DFT results

Calculations on tetragonal (P42/nmc) ZrO2 with La on 12.5% of the cation sites and compensating vacancies on 3.12% of the O sites (stress-free, one quasi-random Zr28La4O62 cell) with r2SCAN+rVV10 (remark: not checked against measurements) yield a mean optical dielectric constant of 5.00. With r2SCAN+rVV10, we obtain for monoclinic (P21/c) HfO2 with Pb on 6.25% of the cation sites and compensating vacancies on 3.12% of the O sites (stress-free, one quasi-random Hf30Pb2O62 cell) (remark: not checked against measurements) a mean optical dielectric constant of 4.73.